DFT results

Within r²SCAN+rVV10, the etch step (*O)Si(CH3)3 + HF(g) → *OH + SiF(CH3)3(g) (HF breaking the last Si-O back bond) on α-cristobalite SiO<sub>2</sub>(101) with 2.4 -OSi(CH3)3 nm⁻² and 2.4 OH nm⁻² (1.63 nm² cell) is found to have a QTAIM charge of the reacting O atom in the transition state of -1.54 e, a QTAIM charge of the reacting Si atom in the transition state of 3.02 e, a QTAIM charge of the reacting F atom in the transition state of -0.85 e and a QTAIM charge of the reacting H atom in the transition state of 0.67 e. Within r²SCAN+rVV10, the reaction Mo(CO)6 → Mo(CO)5* + CO at a full inhibitor layer of hexafluoroacetylacetone (enol) (bound by Hhfac + OH* → C5HO2F6* + H2O; 2.7 per nm²), less one molecule per cell, on amorphous Al<sub>2</sub>O<sub>3</sub> with 7.2 OH per 100 Å² of surface (1.11 nm² cell) (remark: an unconfirmed saddle; one patch of a glass that a learned potential made; the slab has a lower form) is found to have a Bader net atomic charge of the reacting O at the saddle point of -1.43 e, a Bader net atomic charge of the reacting Mo at the saddle point of 1.46 e and a Bader net atomic charge of the reacting C at the saddle point of 1.14 e. The reaction O-H* + O-HfI3* → (O)2HfI2* + HI (later ligand exchange; following O-H* + HfI4 → O-HfI3* + HI; the grafted Hf is bonded to two O and one OH of the surface) on hydroxylated monoclinic HfO<sub>2</sub>(-111) surface with terminal and bridging OH densities of 2.3 and 2.3 nm⁻², respectively (1.31 nm² cell) was studied in r²SCAN+rVV10, where its Bader net atomic charge on the reacting O atom, transition state equals -1.24 e, its Bader net atomic charge on the reacting H atom, transition state equals 0.10 e and its Bader net atomic charge on the reacting I atom, transition state equals -0.07 e.